Computed values

In in place of Si at the interface of SiO2 on Si(001), graded model (1.69×10¹⁴ per cm²) was studied in DFT-r2SCAN (remark: includes band bending; a lone dopant may differ; an idealized interface; this method failed its lab check), where its ΔV_dopant (electron energy, SiO₂ − Si) equals 0.46 eV.
Within DFT-r2SCAN, As-for-Si substitution at the abrupt interface of SiO₂ with (111)-oriented Si (sheet concentration of 0.65×10¹⁴ atoms/cm²) (remark: includes band bending; an idealized interface; this method failed its lab check) is found to have a ΔV_dopant (electron energy, SiO₂ − Si) of -0.53 eV.